First-principles data

According to TPSS, HfSi₃S₈ (#12) (remark: doubtful: it includes the strain energy of another functional's geometry) has a heat of formation of -0.58 eV atom⁻¹.
At the vdW-DF3-opt2 level, PdZnIn₄ (#123) shows a heat of formation of -0.18 eV atom⁻¹.
According to DFT-LDA, InGa3As3Sb (P3m1) (remark: doubtful: it includes the strain energy of another functional's geometry) has a heat of formation of -0.20 eV atom⁻¹.
According to r²SCAN, MnFe₃ (#51) has a heat of formation of 0.16 eV atom⁻¹.
According to BLYP, Ga₃Al₂P₂Sb₃ (#119) (remark: doubtful: it includes the strain energy of another functional's geometry) has a heat of formation of -0.33 eV atom⁻¹.
At the BEEF-vdW level, Ru₅Sn₂Si (#139) (remark: doubtful: it includes the strain energy of another functional's geometry) shows a heat of formation of 0.04 eV atom⁻¹.
At the MACE-MPA-0 (machine-learned potential) level, PbHg₃Te₄ (#215) shows a heat of formation of -0.18 eV atom⁻¹.
According to GGA-PBEsol, AuSi₂ (#61) has a heat of formation of -0.01 eV atom⁻¹.
According to PBEsol+D3(BJ), CsBrF₆ (#166) has a heat of formation of -1.63 eV atom⁻¹.
According to r²SCAN, V₃ZnN₂ (#194) has a heat of formation of -0.91 eV atom⁻¹.
According to BEEF-vdW, HfTi2Al2N5 (R-3m) has a heat of formation of -1.37 eV atom⁻¹.
At the PET-OMat-S (machine-learned potential) level, CoRuNi4Zn2C2 (I4/mmm) shows a heat of formation of -0.06 eV atom⁻¹.
At the r²SCAN level, LiNCO (#148) shows a heat of formation of -0.31 eV atom⁻¹.
According to SCAN, SrRh₂SiGe (#8) (remark: doubtful: it includes the strain energy of another functional's geometry) has a heat of formation of -0.96 eV atom⁻¹.
According to r²SCAN, CsCrS₂ (#71) has a heat of formation of -1.12 eV atom⁻¹.
According to r²SCAN, Al₄B₃P₇ (#44) has a heat of formation of -0.42 eV atom⁻¹.